melt-quenched amorphous ZrO2-HfO2-La2O3 (molar ratio 62.7:29.2:8.1) | r2SCAN+rVV10 (remark: a learned potential made the glass) | mean Born charge (Hf): 4.99 e | mean Born charge (La): 4.33 e | mean Born charge (O): -2.58 e | mean Born charge (Zr): 5.11 e